PBE0-D3(BJ) on r2SCAN+rVV10 geometries run on SiOₓ glass (x = 1.75, simulated as Si40O70), reaction Si-O + HCl → Si-Cl + H-O of one molecule with one Si-O bond, a single typical 1.63 Å bond between the attacked Si (bound to 4 O) and the leaving O (bound to 2 Si, bond angle 137°) (remark: the glass is a bond-switching model) finished: computed band gap at Γ of the host cell before the molecule is added = 6.54 eV, computed Eg (supercell, Γ, pre-reaction complex) = 6.54 eV, computed gamma-point energy gap of the simulation cell at the TS geometry = 6.53 eV, computed product-state energy gap of the cell at the Gamma point = 6.51 eV
PBE0-D3(BJ) on r2SCAN+rVV10 geometries run on amorphous CaMgSi2O6, reaction Mg-O + HF → Mg-F + H-O of one molecule with one Mg-O bond, at one 1.92 Å bond picked as typical, with the attacked Mg bonded to 4 O, and the leaving O to 1 Si, 1 Mg and 1 Ca at angles of 128° and 133° to the bond (remark: a learned potential made the glass) finished: computed band gap at Γ of the host cell before the molecule is added = 6.59 eV
r2SCAN+rVV10 run on Hf2Si2O5N2 (amorphous), reaction Si-N + HCl → Si-Cl + H-N of one molecule with one Si-N bond, for one typical Si–N bond of length 1.7 Å, Si bound to 2 O and 2 N, departing N bound to 3 Si, Si–N–Si angles of 122° and 123° to this bond (remark: a learned potential made the glass; the molecule splits at another bond first) finished: computed product-state energy gap of the cell at the Gamma point = 3.27 eV
PBE0-D3(BJ) on r2SCAN+rVV10 geometries run on amorphous Si2N2O, reaction Si-N + CH3OH → Si-OCH3 + H-N of one molecule with one Si-N bond, at one 1.75 Å bond picked as typical, with the attacked Si bonded to 1 O and 3 N, and the leaving N to 3 Si at angles of 87° and 134° to the bond (remark: a learned potential made the glass) finished: computed band gap at Γ of the host cell before the molecule is added = 5.91 eV, computed Eg (supercell, Γ, pre-reaction complex) = 5.97 eV
PBE0-D3(BJ) on r2SCAN+rVV10 geometries run on Sc2O3 (amorphous), reaction Sc-O + HF → Sc-F + H-O of one molecule with one Sc-O bond, at one 2.45 Å bond picked as typical, with the attacked Sc bonded to 7 O, and the leaving O to 5 Sc at angles of 89°, 89°, 92° and 155° to the bond (remark: a learned potential made the glass; the molecule falls apart with no barrier; the attacked bond doesn't fully break) finished: computed product-state energy gap of the cell at the Gamma point = 5.88 eV
r2SCAN+rVV10 run on Al2SiO5 (amorphous), reaction Al-O + NH3 → Al-NH2 + H-O of one molecule with one Al-O bond, one site chosen for a low-lying TS, d(Al–O) = 1.7 Å, ∠Al–O–Al = 126°, 4 O on the attacked Al, 2 Al on the leaving O (remark: a learned potential made the glass) finished: computed band gap at Γ of the host cell before the molecule is added = 4.51 eV, computed Eg (supercell, Γ, pre-reaction complex) = 4.66 eV
PBE0-D3(BJ) on r2SCAN+rVV10 geometries run on organosilicate glass (SiCOH) with CH3/Si = 1/3 (Si30C10O55H30 model), reaction Si-O + CH3OH → Si-OCH3 + H-O of one molecule with one Si-O bond, a single typical 1.6 Å bond between the attacked Si (bound to 4 O) and the leaving O (bound to 2 Si, bond angle 147°) (remark: the glass is a bond-switching model; leaves out any barrier to the bond's final parting) finished: computed gamma-point energy gap of the simulation cell at the TS geometry = 7.79 eV
r2SCAN+rVV10 run on La2Si2O7 (amorphous), reaction La-O + CH3OH → La-OCH3 + H-O of one molecule with one La-O bond, one 2.16 Å bond screened for low saddle-point and product energies, nearest neighbours 6 O for the attacked La and 3 La for the leaving O, whose remaining bonds lie 127° and 138° from this one (remark: a learned potential made the glass) finished: computed band gap at Γ of the host cell before the molecule is added = 4.59 eV
PBE0-D3(BJ) on r2SCAN+rVV10 geometries run on LaAlO3 (amorphous), reaction La-O + HBr → La-Br + H-O of one molecule with one La-O bond, one La–O bond (2.45 Å, chosen for a low saddle-point energy), La under attack 7-fold coordinated by O, leaving O shared by 1 Al and 2 La at 96° and 122° to the bond (remark: a learned potential made the glass; the molecule falls apart with no barrier; the attacked bond doesn't fully break) finished: computed product-state energy gap of the cell at the Gamma point = 5.94 eV
PBE0-D3(BJ) on r2SCAN+rVV10 geometries run on Si-rich a-SiN:H with 13 at.% H (Si52N56H16 model), reaction Si-H + HCl → Si-Cl + H2 of one molecule with one Si-H bond, at one Si–H bond of length 1.48 Å chosen for a low saddle-point energy, with nearest neighbours 1 H and 3 N for the attacked atom and 1 Si for the leaving atom (remark: the glass is a bond-switching model) finished: computed band gap at Γ of the host cell before the molecule is added = 4.08 eV, computed Eg (supercell, Γ, pre-reaction complex) = 4.09 eV, computed gamma-point energy gap of the simulation cell at the TS geometry = 4.02 eV, computed product-state energy gap of the cell at the Gamma point = 4.06 eV
PBE0-D3(BJ) on r2SCAN+rVV10 geometries run on ZrO2 (amorphous), reaction Zr-O + CH3OH → Zr-OCH3 + H-O of one molecule with one Zr-O bond, for cleavage of one 2.02 Å bond selected for a low transition-state energy, where the attacked Zr has 6 O neighbors and the departing O has 3 Zr neighbors, with angles of 130° and 132° to the bond at that O (remark: a learned potential made the glass) finished: computed band gap at Γ of the host cell before the molecule is added = 6.01 eV, computed Eg (supercell, Γ, pre-reaction complex) = 5.99 eV
r2SCAN+rVV10 run on GeS2 (amorphous), reaction S-S + CH3OH → S-OCH3 + H-S of one molecule with one S-S bond, one bond chosen as typical (2.05 Å), attacked S coordinated by 1 S and 1 Ge, leaving S by 1 S and 1 Ge, angle to the bond 93° (remark: a learned potential made the glass) finished: computed band gap at Γ of the host cell before the molecule is added = 1.73 eV, computed Eg (supercell, Γ, pre-reaction complex) = 1.69 eV, computed product-state energy gap of the cell at the Gamma point = 1.84 eV
PBE0-D3(BJ) on r2SCAN+rVV10 geometries run on amorphous GeO2, reaction Ge-O + HCl → Ge-Cl + H-O of one molecule with one Ge-O bond, at one 1.74 Å bond picked as typical, with the attacked Ge bonded to 4 O, and the leaving O to 2 Ge at an angle of 126° to the bond (remark: a learned potential made the glass) finished: computed band gap at Γ of the host cell before the molecule is added = 5.89 eV, computed Eg (supercell, Γ, pre-reaction complex) = 5.48 eV
PBE0-D3(BJ) on r2SCAN+rVV10 geometries run on ZnSnO3 (amorphous), reaction Zn-O + HF → Zn-F + H-O of one molecule with one Zn-O bond, at one representative 1.99 Å Zn–O bond, attacked Zn coordinated by 4 O, leaving O by 4 Zn at 90°, 109° and 113° to that bond (remark: a learned potential made the glass) finished: computed band gap at Γ of the host cell before the molecule is added = 3.16 eV